First-principles data

SevenNet-l3i5 (machine-learned potential) gives IrCo2 in C2/m a lowest zone-center optical phonon frequency (negative if imaginary) of 75.10 cm-1. PBEsol gives a Co-for-Cu substitution in CaCu<sub>2</sub>O<sub>2</sub> in I4<sub>1</sub>/amd, tetragonal (25% Co-doped) a total spin magnetic moment of the cell of 2 μ_B and a highest spin moment of any atom of 1.651 μ_B. PBEsol gives Mo<sub>2</sub>Si<sub>3</sub>Ge in Amm2, orthorhombic a theoretical bandgap of 0.00 eV. HSE06 predicts that a neutral Si vacancy (site 2 of 4) in Ge<sub>7</sub>Si<sub>4</sub>C<sub>3</sub> in R3m, rhombohedral (42-atom cell, μ<sub>i</sub> = μ<sub>i</sub>(pure element)) (remark: doubtful: it includes the strain energy of another functional's geometry) has a ΔE<sub>f</sub> of 0.98 eV. BEEF-vdW predicts that Fe<sub>3</sub>Co<sub>3</sub>PdNi<sub>9</sub> in Pm, monoclinic has a density of states N(E) averaged over approximately E<sub>F</sub> ± 0.4 eV of 1.028 states/eV per atom, a spin polarization P close to the Fermi level of -64.34 % and a highest spin moment of any atom of 2.807 μ_B. PBEsol gives a Sc-for-Hf substitution in HfRuGa<sub>5</sub> in P4/mmm, tetragonal (1/4 substitution) a density of states N(E) averaged over approximately E<sub>F</sub> ± 0.4 eV of 0.349 states/eV per atom. AM05 gives a neutral I vacancy (6-fold site) in Cs<sub>2</sub>CuAuI<sub>6</sub> in I4/mmm, tetragonal (30-site supercell) a total spin magnetic moment of the cell of 1 μ_B and a highest spin moment of any atom of 0.247 μ_B. r2SCAN predicts that a neutral Ga vacancy in MgPt<sub>2</sub>Zn<sub>2</sub>Ga<sub>2</sub> in R-3m, rhombohedral (28-atom cell, μ<sub>i</sub> = μ<sub>i</sub>(pure element)) has a ΔE<sub>f</sub> of 1.23 eV. HSE06 predicts that a Sn-for-Si substitution in ScCu<sub>2</sub>Si in Cmcm, orthorhombic (1/8 substitution) has a density of states N(E) averaged over approximately E<sub>F</sub> ± 0.4 eV of 0.338 states/eV per atom. AM05 predicts that NiIn6Bi2 in P31m has a density of states N(E) averaged over approximately E<sub>F</sub> ± 0.4 eV of 0.468 states/eV per atom. HSE06 gives a neutral Rb vacancy in Rb<sub>2</sub>KCu<sub>3</sub>As<sub>2</sub> in R-3m, rhombohedral (32-site supercell) a theoretical largest energy gap near the Fermi level of 1.693 eV and a theoretical occupied-unoccupied gap of 0.000 eV. HISS gives F substituting for O (site 3 of 6) in CuI2O6 in P21 (1 in 24) (remark: doubtful) a theoretical largest energy gap near the Fermi level of 0.888 eV.